[r²SCAN on HSE06 geometries] beta-trisilicon tetranitride (space group P6_3/m, no. 176), complex formed by a Mg atom occupying a Si lattice site and an O atom occupying a N lattice site, charge 0, spin 1/2, on the N site with 3 Si at a mean 1.74 Å, about C1 symmetry, nucleus: Mg with 3 N at 1.91 to 2.00 Å and 1 O at 1.96 Å, part of the defect, 2.0 Å from the atom with the most spin (remark: the sign means little, as η is near 1): ²⁵Mg quadrupolar coupling constant CQ = -9.33 MHz
[r²SCAN+rVV10] H:Si0.5Ge0.5(100)-2×1 (two H per dimer, one on each atom), reaction Si-H* + TiCl4 → Si-TiCl3* + HCl (ligand exchange on a hydrogen-ended surface), surface supercell of 1.22 nm² (remark: one random arrangement of the alloy): R(H-Cl) in the transition-state geometry, new bond = 1.39 Å, R(Ti-Si) in the transition-state geometry, new bond = 2.66 Å, transition-state interatomic distance of the Si–H bond broken in the reaction = 2.07 Å, transition-state interatomic distance of the Ti–Cl bond broken in the reaction = 2.67 Å, lower bound on the imaginary frequency of the transition state = 221 cm-1
[rev-vdW-DF2] surface reaction CHCHCHCHCCH_ads → CHCCHCHCCH_ads + H_ads on single-crystal Mo(111) (remark: this method missed its lab check): Ea from the adsorbed reactant = 0.15 eV
[r²SCAN molecular dynamics] elemental silicon (space group Fd-3m, no. 227), Si PKA, PKA coordinated by 4 Si, 144-atom supercell, 0 K, recoil direction [0.77 -1 0.16], 43° from the direction to a bonded neighbor, impact parameter 0.7 Å with the Si atom 3.8 Å ahead, single trajectory, PKA energy 14.3 eV: potential energy increase ΔU with respect to the ideal lattice after 38.06 fs = 8.76 eV, potential energy increase ΔU with respect to the ideal lattice after 57.57 fs = 10.40 eV, potential energy increase ΔU with respect to the ideal lattice after 84.37 fs = 12.17 eV